[PBE] ordered Ba0.5Sr0.5ZrO3 [Amm2, No. 38], +1.5% equibiaxial strain in (001): me* = 0.51 m_0